Formula & Symmetry & System & Functional & Remark & Result \\
\hline
AlFe & Pm-3m, cubic & cleavage along the (111) plane, cleavage between adjacent Fe and Al planes spaced 0.82 Å apart & r2SCAN & a lower, probably false magnetic state was set aside & dangling-bond density of the as-cut surface 85.9 per nm²; elastic stiffness C′_33 (x′_3 along the plane normal) 416 GPa \\
BaF2 & Fm-3m & cleavage on the (100) plane, fluorite-type structure, a cut that shares one atomic plane's atoms between the two sides, with F outermost on both sides & r2SCAN & this cut was chosen for its relaxed work, and a flat one may break fewer bonds & dangling-bond density of the as-cut surface 52.1 per nm² \\